Task: estimate the r2SCAN+SOC result for silver indium telluride (R3m, #160).
Answer: D(E) averaged from about 0.2 eV below to about 0.2 eV above EF 0.121 states/eV per atom

Task: estimate the LDA result for Ti2InN (R3m).
Answer: D(E) averaged from about 0.2 eV below to about 0.2 eV above EF 0.584 states/eV per atom and average Fermi velocity 2.560 10⁵ m/s

Q: What does LDA give for InCaSe2 (P4/mmm, #123)?
A: The D(E) averaged from about 0.2 eV below to about 0.2 eV above EF is 0.272 states/eV per atom, the average Fermi velocity is 7.695 10⁵ m/s, the modulus of rigidity (Hill average) is 24.16 GPa, the isotropic Young's modulus in the Voigt–Reuss–Hill (VRH) scheme is 63.98 GPa, the elastic constant C11 is 97.45 GPa and the elastic constant C12 is 49.65 GPa.

Task: estimate the rMS-RPBEl result for Ga5PSb4 (R3m) (on the lattice of In5PSb4).
Answer: D(E) averaged from about 0.2 eV below to about 0.2 eV above EF 0.065 states/eV per atom

Task: estimate the HSE06 result for full-Heusler SnCo2Mn (applied [110]–[001] shear of +1.12%).
Answer: D(E) averaged from about 0.2 eV below to about 0.2 eV above EF 0.579 states/eV per atom, spin polarization ratio near the Fermi energy -61.47 % and highest spin moment of any atom 4.089 μ_B
Measurements on unstrained SnCo2Mn (L2_1, Fm-3m) find an ordered moment of 3.6 μB (for Mn).

Task: estimate the HSE12s result for AgZn (I4_1/amd, #141).
Answer: D(E) averaged from about 0.2 eV below to about 0.2 eV above EF 0.228 states/eV per atom and average Fermi velocity 13.41 10⁵ m/s

Q: What does LDA give for AlTa (P4/nmm, #129)?
A: The D(E) averaged from about 0.2 eV below to about 0.2 eV above EF is 0.654 states/eV per atom and the average Fermi velocity is 4.585 10⁵ m/s.

Task: estimate the rMS-RPBEl result for AlAg2Ca3 (P4/mmm, #123).
Answer: D(E) averaged from about 0.2 eV below to about 0.2 eV above EF 0.640 states/eV per atom

Task: estimate the HISS result for MoZrSe3Te (P3m1, #156).
Answer: D(E) averaged from about 0.2 eV below to about 0.2 eV above EF 0.157 states/eV per atom

Task: estimate the PBEsol result for BaInGa3 (I-4m2) (+2% biaxial strain in the (001) plane).
Answer: D(E) averaged from about 0.2 eV below to about 0.2 eV above EF 0.283 states/eV per atom, energy relative to the unstrained structure 4.027 meV per atom and average in-plane stress (tensile positive) 1.365 GPa

Task: estimate the BEEF-vdW result for CoMo2B2 (Immm, #71).
Answer: D(E) averaged from about 0.2 eV below to about 0.2 eV above EF 0.560 states/eV per atom

Q: What does optB86b-vdW give for ZnGePAs (R3m, #160) (under an applied pressure of 4 GPa)?
A: The D(E) averaged from about 0.2 eV below to about 0.2 eV above EF is 0.070 states/eV per atom.

Task: estimate the r2SCAN+SOC result for ZnLu2C (P6_3/mmc, #194) (at the lattice parameters of Sc2ZnC).
Answer: D(E) averaged from about 0.2 eV below to about 0.2 eV above EF 0.776 states/eV per atom

Q: What does HSE06 give for Au2IrIn3 (P4/mmm, #123)?
A: The D(E) averaged from about 0.2 eV below to about 0.2 eV above EF is 0.324 states/eV per atom, the elastic constant C11 is 115.3 GPa, the elastic constant C12 is 130.2 GPa, the elastic constant C13 is 103.4 GPa, the elastic constant C33 is 129.5 GPa and the elastic constant C44 is -18.03 GPa.

Task: estimate the PBEsol result for WNbCrN3 (P3m1, #156) (remark: not the ground state; doubtful).
Answer: D(E) averaged from about 0.2 eV below to about 0.2 eV above EF 0.585 states/eV per atom, modulus of rigidity (Hill average) 196.4 GPa, isotropic Young's modulus in the Voigt–Reuss–Hill (VRH) scheme 498.3 GPa, elastic constant C11 651.1 GPa, elastic constant C12 179.6 GPa and elastic constant C13 197.8 GPa

Task: estimate the HSE06 result for Ir3Si (P4/mmm, #123).
Answer: D(E) averaged from about 0.2 eV below to about 0.2 eV above EF 0.915 states/eV per atom, average Fermi velocity 4.088 10⁵ m/s, modulus of rigidity (Hill average) 116.5 GPa, isotropic Young's modulus in the Voigt–Reuss–Hill (VRH) scheme 312.7 GPa, elastic constant C11 544.3 GPa and elastic constant C12 149.8 GPa

Q: What does HSE06 give for IrLaAs (I4_1md, #109) (biaxially strained by +1% in the (100) plane)?
A: The D(E) averaged from about 0.2 eV below to about 0.2 eV above EF is 0.397 states/eV per atom, the energy relative to the unstrained structure is 0.623 meV per atom and the average in-plane stress (tensile positive) is 0.965 GPa.

Task: estimate the PBEsol result for LaLiAuAg (R3m).
Answer: D(E) averaged from about 0.2 eV below to about 0.2 eV above EF 0.844 states/eV per atom, average Fermi velocity 2.663 10⁵ m/s, modulus of rigidity (Hill average) 13.38 GPa, isotropic Young's modulus in the Voigt–Reuss–Hill (VRH) scheme 37.40 GPa, elastic constant C11 93.58 GPa and elastic constant C12 52.77 GPa

Q: What does LDA give for GaV2 (I4/mmm, #139)?
A: The D(E) averaged from about 0.2 eV below to about 0.2 eV above EF is 0.884 states/eV per atom and the average Fermi velocity is 2.722 10⁵ m/s.

Task: estimate the LDA (VWN) result for rhombohedral arsenic (-1% [11-20] uniaxial strain).
Answer: D(E) averaged from about 0.2 eV below to about 0.2 eV above EF 0.104 states/eV per atom

Task: estimate the PBEsol+SOC result for VHf2Ti (F-43m, #216).
Answer: D(E) averaged from about 0.2 eV below to about 0.2 eV above EF 1.726 states/eV per atom, highest spin moment of any atom 1.631 μ_B and highest atom-resolved orbital moment mL in absolute value 0.063 μ_B

Q: What does LDA give for Ta2ZrGe2Si4 (C222, #21)?
A: The D(E) averaged from about 0.2 eV below to about 0.2 eV above EF is 0.220 states/eV per atom.

Q: What does HSE06 give for NiRuLaCa (Amm2, #38)?
A: The D(E) averaged from about 0.2 eV below to about 0.2 eV above EF is 0.461 states/eV per atom and the average Fermi velocity is 4.308 10⁵ m/s.

Q: What does LDA give for lithium peroxide (P4_2/mmc, #131) (at the lattice parameters of AgO)?
A: The D(E) averaged from about 0.2 eV below to about 0.2 eV above EF is 1.228 states/eV per atom and the average Fermi velocity is 2.312 10⁵ m/s.

Q: What does r2SCAN give for V2MoSi2 (P4/mbm)?
A: The D(E) averaged from about 0.2 eV below to about 0.2 eV above EF is 0.734 states/eV per atom.

Task: estimate the vdW-DF3-opt1 result for AlPd7 (Fm-3m, #225).
Answer: D(E) averaged from about 0.2 eV below to about 0.2 eV above EF 1.339 states/eV per atom

Task: estimate the HSE06 result for Sn5GeSi3C (Cm, #8) (under an applied pressure of 1 GPa).
Answer: D(E) averaged from about 0.2 eV below to about 0.2 eV above EF 0.027 states/eV per atom

Task: estimate the r2SCAN result for Ir4GeSi (P4/mmm).
Answer: D(E) averaged from about 0.2 eV below to about 0.2 eV above EF 0.814 states/eV per atom

Q: What does TPSS give for ZnCaGe (P4/nmm, #129)?
A: The D(E) averaged from about 0.2 eV below to about 0.2 eV above EF is 0.176 states/eV per atom.

Task: estimate the WC result for GaZn2SrSi (I4mm, #107).
Answer: D(E) averaged from about 0.2 eV below to about 0.2 eV above EF 0.245 states/eV per atom

Q: What does r2SCAN give for Cu4Hg (I4/m, #87) (+2% [110] uniaxial strain)?
A: The D(E) averaged from about 0.2 eV below to about 0.2 eV above EF is 0.274 states/eV per atom, the energy relative to the unstrained structure is 1.208 meV per atom and the stress along the uniaxial loading direction (positive for tension) is 1.301 GPa.

Q: What does MS-PBEl give for LuNiSiN (P4/nmm)?
A: The D(E) averaged from about 0.2 eV below to about 0.2 eV above EF is 0.305 states/eV per atom.